compound & symmetry & system & method & calculated band gap [eV] \\
\hline
HfZrSi₂O₈ & I4̄m2 & +1.6% biaxial strain in (001), no Poisson relaxation & optB88-vdW & 4.51 \\